Simulation summary

At the PET-MAD, anharmonic (SCPH), static frequency at 300 K, on a structure that the potential relaxed and DFT didn't level, Ca2Ti3O8 in C2/m (temperature: 300) shows a static SCPH frequency of the lowest zone-center optical mode at 300 K using an MLIP of 106 cm^-1.
According to PET-OMAD, anharmonic (SCPH), static frequency at 300 K (on a structure that the potential relaxed and DFT didn't), Ba2NF in R-3m (temperature: 300) has a static SCPH frequency of the lowest zone-center optical mode at 300 K using an MLIP of 54 cm^-1.
According to PET-OMAD, anharmonic (SCPH), static frequency at 300 K, on a structure that the potential relaxed and DFT didn't, Li2As in Fm-3m (temperature: 300) has a static SCPH frequency of the lowest zone-center optical mode at 300 K using an MLIP of 276 cm^-1.
At the PET-OMAD, anharmonic (SCPH), static frequency at 300 K, on a structure that the potential relaxed and DFT didn't level, Y2O2Se in P-3m1 (temperature: 300) shows a static SCPH frequency of the lowest zone-center optical mode at 300 K using an MLIP of 134 cm^-1.
According to PET-OMAD, anharmonic (SCPH), static frequency at 300 K (on a structure that the potential relaxed and DFT didn't), Li2TlInO4 in I-4m2 (temperature: 300) has a static SCPH frequency of the lowest zone-center optical mode at 300 K using an MLIP of 106 cm^-1.
At the PET-MAD, anharmonic (SCPH), static frequency at 300 K, on a structure that the potential relaxed and DFT didn't level, Mg3SiTe in R3m (temperature: 300) shows a static SCPH frequency of the lowest zone-center optical mode at 300 K using an MLIP of 72 cm^-1.
According to PET-OMAD, anharmonic (SCPH), static frequency at 300 K (on a structure that the potential relaxed and DFT didn't), AgPb2SbTe4 in Cmmm (temperature: 300) has a static SCPH frequency of the lowest zone-center optical mode at 300 K using an MLIP of 20 cm^-1.
At the PET-OMAD, anharmonic (SCPH), static frequency at 300 K (on a structure that the potential relaxed and DFT didn't) level, NaAg2BiCl6 in R-3 (temperature: 300) shows a static SCPH frequency of the lowest zone-center optical mode at 300 K using an MLIP of 24 cm^-1.
At the PET-OMAD, anharmonic (SCPH), static frequency at 300 K (on a structure that the potential relaxed and DFT didn't) level, Ag2BaSiTe4 in I222 (temperature: 300) shows a static SCPH frequency of the lowest zone-center optical mode at 300 K using an MLIP of 18 cm^-1.
At the PET-OMAD, anharmonic (SCPH), static frequency at 300 K (on a structure that the potential relaxed and DFT didn't) level, NaAg2SbCl6 in R-3 (temperature: 300) shows a static SCPH frequency of the lowest zone-center optical mode at 300 K using an MLIP of 24 cm^-1.
According to PET-OMat, anharmonic (SCPH), static frequency at 300 K, on a structure that the potential relaxed and DFT didn't, K2Dy3O(BO3)3 in Cm (temperature: 300) has a static SCPH frequency of the lowest zone-center optical mode at 300 K using an MLIP of 49 cm^-1.